compound	case	method	remark	result
bare alpha-Al2O3 (0001)	Cl atom (bonded to Al of the surface) of the adsorbed product of the step SiCl3* → SiCl2* + Cl* (earlier: Si2Cl6 dissociates at its bond to SiCl3; SiCl3 = trichlorosilyl), adsorbed at a surface density of 0.73 × 10¹⁴ per cm²	HSE06 ΔSCF on r2SCAN+rVV10 geometries	not checked against measurements; the product may have lower forms	core-level Cl 2p3/2 binding-energy shift (relative to Cl bonded to Si in gaseous Si2Cl6) -2.85 eV
clean wurtzite ZnO(10-10)	Cl atom (in Cl3Si; bonded to Si; Cl-Si 2.07 Å; one of 2 alike) of the adsorbed product of the step Si2Cl6 → SiCl3* + SiCl3* (SiCl3 = trichlorosilyl), adsorbed at a surface density of 0.75 × 10¹⁴ per cm²	r2SCAN ΔSCF on r2SCAN+rVV10 geometries	not checked against measurements; the product may have lower forms	core-level Cl 2p3/2 binding-energy shift (relative to Cl bonded to Si in gaseous Si2Cl6) -1.90 eV; initial-state part of the Cl 2p3/2 shift (relative to Cl bonded to Si in gaseous Si2Cl6) -0.73 eV; final-state (screening) part of the Cl 2p3/2 shift (relative to Cl bonded to Si in gaseous Si2Cl6) -1.17 eV
bare Co(0001)	Cl atom (in Cl4Ta; bonded to Ta, and to Co of the surface; one of 2 alike) of the adsorbed product of the step TaCl5 → TaCl4* + Cl*, coverage 1.19 per nm²	PBEsol ΔSCF on r2SCAN+rVV10 geometries	not checked against measurements; the product may have lower forms	core-level Cl 2p3/2 binding-energy shift (relative to Cl bonded to Ta in gaseous TaCl5, a mean over 5 such atoms, after adding the adsorbate-free surface's work function) -2.10 eV
clean β-Si3N4(0001) surface	Cl atom (bonded to Ta, and to Si of the surface; Cl-Ta 2.45 Å, Cl-surface Si 2.24 Å; one of 2 alike) of intact adsorbed TaCl5, adsorbed at a surface density of 0.67 × 10¹⁴ per cm²	r2SCAN ΔSCF on r2SCAN+rVV10 geometries	not checked against measurements; the surface is metastable, as it has a lower form; partly dissociated, with a bond stretched by over 18%	core-level Cl 2p3/2 binding-energy shift (relative to Cl bonded to Ta in gaseous TaCl5, a mean over 5 such atoms) 0.05 eV; initial-state part of the Cl 2p3/2 shift (relative to Cl bonded to Ta in gaseous TaCl5, a mean over 5 such atoms) 1.28 eV; final-state (screening) part of the Cl 2p3/2 shift (relative to Cl bonded to Ta in gaseous TaCl5, a mean over 5 such atoms) -1.23 eV
(10-10) surface of AlN with one OH group bound to each outermost aluminum atom and one hydrogen atom to each outermost nitrogen atom	Cl atom (bonded to Al; accepting an H bond from O) of intact adsorbed AlMe2Cl, adsorbed at a surface density of 1.08 × 10¹⁴ per cm²	PBEsol ΔSCF on r2SCAN+rVV10 geometries	not checked against measurements; the surface is metastable, as it has a lower form	core-level Cl 2p3/2 binding-energy shift (relative to Cl bonded to Al in gaseous AlMe2Cl) -1.94 eV
(-111)-oriented monoclinic ZrO2 after surface hydroxylation (4.5 × 10¹⁴ OH/cm² in bridging sites)	Cl atom (bonded to Al, and to Zr of the surface; accepting an H bond from O) of intact adsorbed AlCl3, adsorbed at a surface density of 0.75 × 10¹⁴ per cm²	HSE06 ΔSCF on r2SCAN+rVV10 geometries	not checked against measurements; a bond of the surface opens	core-level Cl 2p3/2 binding-energy shift (relative to Cl bonded to Al in gaseous AlCl3) -2.56 eV
GaN(10-10), with one F on each top Ga and one H on each top N	Cl atom (in Cl2MoO2; bonded to Mo; one of 2 alike) of reacted MoO2Cl2 (turned into Cl2FMoO2 (with F from the slab, on F and Ga)), adsorbed at a surface density of 1.01 × 10¹⁴ per cm²	r2SCAN ΔSCF on r2SCAN+rVV10 geometries	not checked against measurements; other products may be lower	core-level Cl 2p3/2 binding-energy shift (relative to Cl bonded to Mo in gaseous MoO2Cl2) -1.97 eV; initial-state part of the Cl 2p3/2 shift (relative to Cl bonded to Mo in gaseous MoO2Cl2) -0.65 eV; final-state (screening) part of the Cl 2p3/2 shift (relative to Cl bonded to Mo in gaseous MoO2Cl2) -1.32 eV
gaseous sulfuryl chloride (SO2Cl2)	Cl atom (bonded to S; one of 2 alike), isolated molecule	CCSD(T) with a fixed core hole on r2SCAN+rVV10 geometries	-	core-level Cl 2p3/2 binding-energy shift (relative to Cl bonded to H in gaseous HCl) 0.04 eV
pristine Mo(110)	Cl atom (bonded to W, and to Mo of the surface; one of 2 alike) of intact adsorbed WCl5, adsorbed at a surface density of 0.89 × 10¹⁴ per cm²	PBEsol ΔSCF on r2SCAN+rVV10 geometries	not checked against measurements; at best metastable, as a reacted form is lower	core-level Cl 2p3/2 binding-energy shift (relative to Cl bonded to H in gaseous HCl, after adding the adsorbate-free surface's work function) -3.79 eV
pristine bixbyite-type In2O3(111)	Cl atom (bonded to 2 In of the surface) of reacted Cl2 (split into Cl (on O) and Cl (on In)), adsorbed at a surface density of 0.56 × 10¹⁴ per cm²	PBEsol ΔSCF on r2SCAN+rVV10 geometries	not checked against measurements; other products may be lower	core-level Cl 2p3/2 binding-energy shift (relative to Cl bonded to Cl in gaseous Cl2) -4.37 eV
hydroxylated m-HfO2(-111) slab with 2.3 singly coordinated and 2.3 bridge-bonded OH groups per nm² of surface	Cl atom (in Cl2OV; bonded to V, and to Hf of the surface) of the adsorbed product of the step O-H* + VOCl3 → O-VOCl2* + HCl, adsorbed at a surface density of 0.76 × 10¹⁴ per cm²	r2SCAN ΔSCF on r2SCAN+rVV10 geometries	not checked against measurements; the product may have lower forms	core-level Cl 2p3/2 binding-energy shift (relative to Cl bonded to V in gaseous VOCl3) -2.42 eV; initial-state part of the Cl 2p3/2 shift (relative to Cl bonded to V in gaseous VOCl3) -1.22 eV; final-state (screening) part of the Cl 2p3/2 shift (relative to Cl bonded to V in gaseous VOCl3) -1.20 eV
distorted, bare (100) slab of cubic TaN	Cl atom (bonded to Mo) of intact adsorbed MoCl5, adsorbed at a surface density of 0.65 × 10¹⁴ per cm²	PBEsol ΔSCF on r2SCAN+rVV10 geometries	not checked against measurements; the thin slab distorts; the surface is metastable, as it has a lower form; may be in another magnetic state; the slab is probably too thin, so it may be 0.4 eV off	core-level Cl 2p3/2 binding-energy shift (relative to Cl bonded to H in gaseous HCl, after adding the adsorbate-free surface's work function) -6.41 eV